Computed values

Q: What does DFT-PBEsol give for zinc germanium dinitride (112̄0) (space group No. 160) (6.4 Å film)?
A: The theoretical band gap is 0.73 eV.
Experimentally, ZnGeN2 (Pna21) has a band gap of 3.4 eV (vapor-liquid-solid grown, photoluminescence).

Q: What does DFT (LDA) give for Ir₃Co₂ (101̄1) (space group No. 166) (9.2 Å film)?
A: The theoretical band gap is 0.00 eV.